Within B2GP-PLYP-D3(BJ)//ωB97X-D3(BJ), gaseous SiH2ClI (name: chloroiodosilane) is found to have an IE_v of 9.92 eV and an adiabatic IP of 9.66 eV.

Within ωB97M-V//ωB97X-D3(BJ), gaseous SnMe(OMe)3 (name: trimethoxo(methyl)tin) (remark: not checked against measurements) is found to have an IE_v of 9.85 eV, an adiabatic IP of 8.96 eV, an adiabatic electron affinity of 0.59 eV and a vertical electron detachment energy of the anion of 2.27 eV.